orthorhombic BaVN3 (Cmcm) by r2SCAN+SOC => ΔEf -0.99 eV atom⁻¹
tetragonal silver tetrachlorogallate (AgGaCl4) (I-4) by MACE-MPA-0 (machine-learned potential) => ΔEf -1.08 eV atom⁻¹
monoclinic Sr5CaAg4In2 (C2/m) by DFT-LDA => ΔEf -0.37 eV atom⁻¹
cubic AlPtCu4 (F-43m) by HSE (remark: doubtful: it includes the strain energy of another functional's geometry) => ΔEf -0.18 eV atom⁻¹
orthorhombic InGaAl2P4 (Pmm2) by PET-MAD-S 1.6 (machine-learned potential) => ΔEf -0.58 eV atom⁻¹
monoclinic In2Ge2ScGaTe6 (C2) by revTPSS (remark: doubtful: it includes the strain energy of another functional's geometry) => ΔEf -0.37 eV atom⁻¹
rhombohedral SnPb3Se3Te (R3m) by MACE-MPA-0 (machine-learned potential) => ΔEf -0.39 eV atom⁻¹
monoclinic TiSn2Se6 (C2/m) by r2SCAN+rVV10 => ΔEf -0.68 eV atom⁻¹
tetragonal MgZrGa6 (P4/mmm) by r²SCAN => ΔEf -0.25 eV atom⁻¹
rhombohedral ordered Sn0.5Si0.5Pb (R3m) by SCAN+rVV10 (remark: doubtful: it includes the strain energy of another functional's geometry) => ΔEf 0.27 eV atom⁻¹
Na5Ge2 (R-3m) by r²SCAN => ΔEf -0.09 eV atom⁻¹
Rb2TiCl2Br4 (C2/m) by r²SCAN => ΔEf -1.91 eV atom⁻¹
tetragonal HgIn2Te4 (P-42m) by AM05 => ΔEf -0.28 eV atom⁻¹
TiMo2Ru (I4/mmm) by PET-MAD-S 1.6 (machine-learned potential) => ΔEf -0.27 eV atom⁻¹
ZrRh2Li (P4/mmm) by HSE => ΔEf -0.78 eV atom⁻¹
orthorhombic GaAl2P3 (Pmn21) by vdW-DF3-opt2 (remark: doubtful: it includes the strain energy of another functional's geometry) => ΔEf -0.56 eV atom⁻¹